crystal & space group & functional & result \\
\hline
PaLa3Rb3S8 & R-3m, No. 166 & r2SCAN+rVV10 & site-projected magnetic moment of Pa 0.90 μB \\
SrCa3Cu & Pm-3m & r²SCAN & site-projected magnetic moment of Sr 0.10 μB; site-projected magnetic moment of Cu -0.03 μB \\
Cu2Pd8Ni & C2/m, No. 12 & r²SCAN & site-projected magnetic moment of Ni 1.26 μB; site-projected magnetic moment of Cu 0.04 μB \\
AlBa3O & Pm-3m, No. 221 & r2SCAN+rVV10 & site-projected magnetic moment of Al 0.31 μB \\
Pu3CdRb4S8 & R-3m, No. 166 & r2SCAN+rVV10 & site-projected magnetic moment of Pu 4.51 μB \\
CoAu2(CN)8·8H2O & P-1, No. 2 & r2SCAN+rVV10 & site-projected magnetic moment of Co 2.60 μB \\
Yb2O2(SO4) & C2/c & r²SCAN & site-projected magnetic moment of Yb 0.92 μB \\
MoAmSr2O6 & P21/c, No. 14 & r2SCAN+U & site-projected magnetic moment of Am 5.18 μB; site-projected magnetic moment of Mo 0.70 μB \\
NpY2CeO8 & Pmmm, No. 47 & r²SCAN & site-projected magnetic moment of Np 1.09 μB \\
Fr2BaZn3F12 & R-3m & r²SCAN & site-projected magnetic moment of Zn 0.22 μB \\
NaNpW2O8 & I-4 & r2SCAN+U & site-projected magnetic moment of Np 3.49 μB \\
MnNiBa2ClF7 & P21/m, No. 11 & r2SCAN+U & site-projected magnetic moment of Ni -1.71 μB; site-projected magnetic moment of Mn 4.17 μB \\
K5NaCe2(SO4)6 & C2/m & r2SCAN+U & site-projected magnetic moment of Ce 0.96 μB \\
Nb6AlSn & Pm-3 & r²SCAN & site-projected magnetic moment of Nb 0.11 μB \\
Ag3Co2Br8 & C2/m & r2SCAN+U+rVV10 & site-projected magnetic moment of Co 2.57 μB \\
Al2Fe5 & R-3m, No. 166 & r²SCAN & site-projected magnetic moment of Al -0.10 μB \\
Zn6Nb2Sc & P6/mmm, No. 191 & r²SCAN & site-projected magnetic moment of Sc 0.14 μB; site-projected magnetic moment of Nb 0.09 μB \\
Au3Pd12Rh & P4/mmm, No. 123 & r²SCAN & site-projected magnetic moment of Rh 1.41 μB \\
Nb3Fe8Zn & R3m & r²SCAN & site-projected magnetic moment of Zn -0.09 μB \\
InPt2Ce & P63/mmc, No. 194 & r²SCAN & site-projected magnetic moment of Ce 0.81 μB \\
Rh4NiFe3 & Pmmm, No. 47 & r²SCAN & site-projected magnetic moment of Ni 1.01 μB \\
OsRuYb2O6 & C2/m, No. 12 & r²SCAN & site-projected magnetic moment of Yb 0.54 μB; site-projected magnetic moment of Ru 0.52 μB; site-projected magnetic moment of Os 1.02 μB \\
C20H14MnO10 & P-1, No. 2 & r2SCAN+rVV10 & site-projected magnetic moment of Mn 4.14 μB \\
Cr2CuS4 & Pnma, No. 62 & r²SCAN & site-projected magnetic moment of Cu -0.22 μB \\
CuZnS2 & P-4m2 & r²SCAN & site-projected magnetic moment of Cu 0.06 μB \\
NpU2K2S6 & C2/m, No. 12 & r2SCAN+rVV10 & site-projected magnetic moment of U 2.28 μB; site-projected magnetic moment of Np 3.58 μB \\
CrW3P6O24 & P1, No. 1 & r2SCAN+U & site-projected magnetic moment of Cr 2.42 μB \\
Sr2VS4 & Pnma & r²SCAN & site-projected magnetic moment of V 0.87 μB \\
ZnTcF6 & R-3 & r²SCAN & site-projected magnetic moment of Tc 1.74 μB; site-projected magnetic moment of F 0.07 μB \\
Zr7AmO16 & P1, No. 1 & r²SCAN & site-projected magnetic moment of Am 4.52 μB \\
K2LiCu2Cl6 & C2/m & r2SCAN+U+rVV10 & site-projected magnetic moment of Cu 0.29 μB \\
Hf2ZrCo9 & R-3m & r²SCAN & site-projected magnetic moment of Hf -0.32 μB; site-projected magnetic moment of Zr -0.38 μB \\